First-principles data

* NaSiON (Pna21): r²SCAN ρ 2.89 g cm⁻³, atomization energy per atom 5.18 eV/atom